First-principles data

Compound; Case; Method; Remark; Result
SiH₂(GeH₃)-H + CH3CO3H + HF in water, oxidation at the Si-H bond (cluster model of SiGe); 3 more explicit waters, c(etchant) = 1 mol/L, etchant preassembled, oxidation in multiple steps; PBE0-D3(BJ)/SMD//B3LYP-D4; this method missed its lab check; "Gibbs energy of the reactant complex relative to the separated reactants (25 °C) 23.8 kJ/mol; Gibbs energy of the intermediate relative to the separated reactants (adduct, 25 °C) 94.9 kJ/mol; Gibbs energy of the second transition state relative to the separated reactants (H-O forms, Si-H breaks and O-O breaks, 25 °C) 121.3 kJ/mol; Gibbs energy of the product complex relative to the separated reactants (25 °C) -393.4 kJ/mol"
wet-etch cleavage of the Si-C bond of SiF₃-CH₂NH₂ by F⁻ in water (cluster stand-in for an as-deposited or plasma-exposed low-k film); 3 extra explicit H2O, [etchant] = 1 M, associative pathway; r2SCAN-D4/SMD//B3LYP-D4; this method missed its lab check; "Gibbs energy of the reactant complex relative to the separated reactants (25 °C) 30.1 kJ/mol; Gibbs energy of the first intermediate relative to the separated reactants (adduct, 25 °C) -50.9 kJ/mol; Gibbs energy of the second transition state relative to the separated reactants (Si-F forms, 25 °C) -19.5 kJ/mol; Gibbs energy of the second intermediate relative to the separated reactants (adduct, 25 °C) -43.5 kJ/mol; Gibbs energy of the third transition state relative to the separated reactants (Si-C breaks and 3 H transfers, 25 °C) 57.1 kJ/mol; Gibbs energy of the product complex relative to the separated reactants (25 °C) -139.1 kJ/mol"
Si-C bond breaking by acid hydrolysis (H₃O⁺, aqueous) in the Si(OH)₃-CH₃ cluster model of a low-dielectric-constant organosilicate; 4 additional explicit water molecules, 1 M etchant, dissociative pathway; r2SCAN-D4/SMD//B3LYP-D4; "this method missed its lab check; probably too high, as the hydronium must stay beside the bond"; "Gibbs energy of the reactant complex relative to the separated reactants (25 °C) 15.4 kJ/mol; Gibbs energy of the first intermediate relative to the separated reactants (with the bond broken and nothing in its place, 25 °C) 110.0 kJ/mol; Gibbs energy of the second intermediate relative to the separated reactants (with the bond broken and nothing in its place, 25 °C) 117.6 kJ/mol; Gibbs energy of the product complex relative to the separated reactants (25 °C) -70.3 kJ/mol"
H₂O₂/F⁻ oxidation of the Ge-H bond in the SiGe cluster model Ge(SiH₃)₃-H, in water; one-step oxidation by 1 molar preassociated etchant with 3 added explicit waters; PBE0-D3(BJ)/SMD//B3LYP-D4; this method missed its lab check; "Gibbs energy of the reactant complex relative to the separated reactants (25 °C) 20.4 kJ/mol; Gibbs energy of the transition state relative to the separated reactants (Ge-O forms, H-O forms, Ge-H breaks, O-O breaks and H transfer, 25 °C) 125.4 kJ/mol; Gibbs energy of the product complex relative to the separated reactants (25 °C) -320.6 kJ/mol"
HF-mediated Ge–Si bond scission in the SiGe model cluster GeH₂(SiH₃)-SiH₃ in water; 1 M etchant, no further explicit water, direct path not via an adduct; PBE0-D3(BJ)/SMD//B3LYP-D4; this method missed its lab check; "Gibbs energy of the reactant complex relative to the separated reactants (25 °C) 20.3 kJ/mol; Gibbs energy of the transition state relative to the separated reactants (Ge-F forms, Ge-Si breaks and H transfer, 25 °C) 197.4 kJ/mol; Gibbs energy of the product complex relative to the separated reactants (25 °C) 6.2 kJ/mol"
breaking of the Si-O bond of Si(OH)₂-O in ring Si(OH)₂O(SiH₂O)₂ (strained SiO₂ cluster) by water, with NH₃ assisting, in aqueous solution; 3 extra explicit H2O, [etchant] = 1 M, associative pathway; r2SCAN-D4/SMD//B3LYP-D4; this method missed its lab check; "Gibbs energy of the reactant complex relative to the separated reactants (25 °C) 6.8 kJ/mol; Gibbs energy of the first transition state relative to the separated reactants (Si-O forms and H transfer, 25 °C) 41.5 kJ/mol; Gibbs energy of the intermediate relative to the separated reactants (adduct, 25 °C) 26.6 kJ/mol; Gibbs energy of the second transition state relative to the separated reactants (Si-O breaks, 25 °C) 40.9 kJ/mol; Gibbs energy of the product complex relative to the separated reactants (25 °C) -6.7 kJ/mol"
B-O bond-breaking reaction in wet etching of borosilicate glass (modeled as a B(OH)F-OSi(OH)₃ cluster) by aqueous HF; 3 extra explicit H2O, [etchant] = 1 M, associative pathway; DLPNO-CCSD(T)/CBS//B3LYP-D4 plus ωB97M-V/SMD solvation; this method missed its lab check; "Gibbs energy of the reactant complex relative to the separated reactants (25 °C) 19.8 kJ/mol; Gibbs energy of the product complex relative to the separated reactants (25 °C) -7.6 kJ/mol"
aqueous cleavage of the Si-C bond of Si(OH)F2-CH2SiH3 (a cluster model of SiC or SiCO) by HF with H3O⁺; associative route in 1 M pre-associated etchant with 3 extra explicit solvent waters; ωB97M-V/C-PCM//B3LYP-D4; this method missed its lab check; "Gibbs energy of the reactant complex relative to the separated reactants (25 °C) 28.2 kJ/mol; Gibbs energy of the first transition state relative to the separated reactants (Si-F forms and H transfer, 25 °C) 59.5 kJ/mol; Gibbs energy of the intermediate relative to the separated reactants (adduct, 25 °C) 48.1 kJ/mol; Gibbs energy of the second transition state relative to the separated reactants (Si-O forms, Si-C breaks and H transfer, 25 °C) 147.9 kJ/mol; Gibbs energy of the product complex relative to the separated reactants (25 °C) -52.5 kJ/mol"
the aqueous oxidation of the Si-As bond of SiF3-AsH2 (a cluster model of arsenic-doped silicon) by peracetic acid; 3 further explicit waters, etchant at 1 mol/L, multistep oxidation; ωB97M-V/C-PCM//B3LYP-D4; this method missed its lab check; "Gibbs energy of the reactant complex relative to the separated reactants (25 °C) 35.2 kJ/mol; Gibbs energy of the first transition state relative to the separated reactants (Si-O forms and H transfer, 25 °C) 47.2 kJ/mol; Gibbs energy of the intermediate relative to the separated reactants (adduct, 25 °C) 39.0 kJ/mol; Gibbs energy of the second transition state relative to the separated reactants (As-O forms, Si-As breaks, O-O breaks and H transfer, 25 °C) 74.3 kJ/mol; Gibbs energy of the product complex relative to the separated reactants (25 °C) -372.5 kJ/mol"
Si–N bond cleavage in Si(CH₃)₂(NH₂)-NHSiH₃ (SiCN cluster model) by two HF molecules in aqueous solution; associative route in 1 M pre-associated etchant with 3 extra explicit solvent waters; ωB97M-V/C-PCM//B3LYP-D4; this method missed its lab check; "Gibbs energy of the reactant complex relative to the separated reactants (25 °C) -15.8 kJ/mol; Gibbs energy of the first transition state relative to the separated reactants (Si-F forms and H transfer, 25 °C) 22.1 kJ/mol; Gibbs energy of the first intermediate relative to the separated reactants (adduct, 25 °C) -25.2 kJ/mol; Gibbs energy of the second transition state relative to the separated reactants (2 H transfers, 25 °C) -1.2 kJ/mol; Gibbs energy of the second intermediate relative to the separated reactants (adduct, 25 °C) -27.1 kJ/mol; Gibbs energy of the third transition state relative to the separated reactants (Si-N breaks, 25 °C) -4.9 kJ/mol"